crystal & space group & system & method & result \\
\hline
1T-VS$_{2}$ & P$\bar{3}$m1 & - & rVV10 & density of states within about 0.2 eV of the Fermi energy 0.571 states/eV per atom; average band velocity magnitude at E$_{F}$ 3.079 10⁵ m/s; degree of spin polarisation around E$_{F}$ 3.54 %; largest atomic spin magnetic moment 0.566 μB \\
Mg2LiAg & Fm-3m & - & BEEF-vdW & density of states within about 0.2 eV of the Fermi energy 0.348 states/eV per atom; average band velocity magnitude at E$_{F}$ 10.25 10⁵ m/s \\
Ta$_{4}$W$_{2}$Ru$_{3}$ & P$\bar{3}$m1 & - & GGA-PBEsol & density of states within about 0.2 eV of the Fermi energy 0.940 states/eV per atom; Voigt–Reuss–Hill shear modulus 100.6 GPa; Hill Young's modulus E$_{H}$ 268.4 GPa; C$_{11}$ 411.6 GPa; C$_{12}$ 200.2 GPa; C$_{13}$ 200.4 GPa \\
SnGe$_{4}$C & Imm2 & at 3 gigapascals & SCAN & density of states within about 0.2 eV of the Fermi energy 0.128 states/eV per atom \\
Sr$_{2}$Ag$_{2}$Al & Immm & - & r²SCAN & density of states within about 0.2 eV of the Fermi energy 0.506 states/eV per atom \\
Ru$_{3}$Si & Fm$\bar{3}$m & at the lattice parameters of Fe$_{3}$Si & LDA & density of states within about 0.2 eV of the Fermi energy 1.395 states/eV per atom; average band velocity magnitude at E$_{F}$ 2.590 10⁵ m/s \\
MgY2Cu & P4/mmm & - & LAK & density of states within about 0.2 eV of the Fermi energy 0.719 states/eV per atom; average band velocity magnitude at E$_{F}$ 4.139 10⁵ m/s \\
PdNiAuIn & Pmmm & - & AM05 & density of states within about 0.2 eV of the Fermi energy 0.281 states/eV per atom \\
Ca2Cu2BiAs & P-6m2 & - & LDA & density of states within about 0.2 eV of the Fermi energy 0.184 states/eV per atom \\
ZrTa3Ge2 & I4mm & - & GGA-PBEsol & density of states within about 0.2 eV of the Fermi energy 0.365 states/eV per atom; Voigt–Reuss–Hill shear modulus 66.38 GPa; Hill Young's modulus E$_{H}$ 177.3 GPa; C$_{11}$ 223.2 GPa; C$_{12}$ 185.1 GPa; C$_{13}$ 111.5 GPa \\
NiAs-type PdTe & - & under biaxial strain of +1% in the (0001) plane & HSE06 & density of states within about 0.2 eV of the Fermi energy 0.395 states/eV per atom; average band velocity magnitude at E$_{F}$ 6.863 10⁵ m/s; strain-induced change in total energy 2.412 meV/atom; average in-plane stress (σ$_{xx}$ + σ$_{yy}$)/2 (tensile > 0) 1.796 GPa \\
Ta$_{2}$TiW$_{3}$ & Cmmm & - & GGA-PBEsol & density of states within about 0.2 eV of the Fermi energy 1.009 states/eV per atom; Voigt–Reuss–Hill shear modulus 74.48 GPa; Hill Young's modulus E$_{H}$ 202.7 GPa; direction-averaged Drude plasma frequency 6.947 eV; bulk resistivity × MFP, directional mean 6.293 10⁻¹⁶ Ω m²; ν$_{VRH}$ 0.361 \\